Calculated properties

Cs3Sc2As3 (space group P21/m)
functional: HSE06
computed band gap: 1.13 eV

Sr3USc2P6 (space group #12)
functional: HSE06
computed band gap: 1.36 eV

CsCo2InCl8 (space group #148)
functional: HSE06
computed band gap: 3.74 eV

Am5As2O10Cl (space group #12)
functional: r²SCAN
computed band gap: 0.21 eV

Eu4Os6O19 (space group I23)
functional: r²SCAN
computed band gap: 0.00 eV

Na2Au2Si (space group #15)
functional: r²SCAN
computed band gap: 0.00 eV

K2MoBr5Cl (space group #5)
functional: HSE06
computed band gap: 1.26 eV

RhSbS (space group #31)
functional: HSE06
computed band gap: 0.57 eV

Rb3LiMn2Cl8 (space group #164)
functional: HSE06
computed band gap: 5.36 eV

Cs2KMnI6 (space group #164)
functional: HSE06
computed band gap: 0.00 eV

Ag2ZnI3Br (space group #31)
functional: r2SCAN+rVV10
computed band gap: 2.52 eV

Ag2SeF6 (space group P42/mnm)
functional: HSE06
computed band gap: 4.18 eV

La3CuSnS7 (space group #173)
functional: GW (G0W0@r2SCAN)
computed band gap: 2.97 eV

AcS (space group #225)
functional: r2SCAN+rVV10
computed band gap: 0.00 eV

Ag3TaS4 (space group #215)
functional: GW (G0W0@r2SCAN)
computed band gap: 2.90 eV

Ba2SrPoO6 (space group R-3)
functional: HSE06
computed band gap: 3.48 eV